[HSE06 on r²SCAN+rVV10 geometries] 2H-MoTe2 (P63/mmc) with I on 6.25% of the Te sites (1.6×10²¹ cm⁻³), bulk layered crystal, periodic array of neutral dopants, at the undoped r2SCAN+rVV10 lattice, site symmetry 3m, no spin-orbit coupling (remark: not checked against measurements; another form is close in energy, and other methods may prefer it; its carriers are neither clearly free nor bound): computed mean energy of the impurity band in the gap (above the valence band edge) = 0.98 eV, computed bottom of the impurity band in the gap (above the valence band edge) = 0.59 eV, computed top of the impurity band in the gap (above the valence band edge) = 1.62 eV, filling of the impurity band in the gap = 32 %, share on I of the impurity band in the gap = 2 %, share on I's neighbors of the impurity band in the gap = 66 %
[TASK on r²SCAN geometries] silicon (space group Fd-3m) with a substitutional selenium concentration of 1.5×10²¹ atoms/cm³ (3.12 at.%), periodic neutral impurities, r2SCAN lattice of the undoped host, spin-orbit coupling neglected (remark: not checked against measurements; its carriers are neither clearly free nor bound): computed mean energy of the impurity band in the gap (above the valence band edge) = 1.08 eV, computed bottom of the impurity band in the gap (above the valence band edge) = 0.46 eV, computed top of the impurity band in the gap (above the valence band edge) = 1.34 eV, filling of the impurity band in the gap = 97 %, share on Se of the impurity band in the gap = 14 %, share on Se's neighbors of the impurity band in the gap = 37 %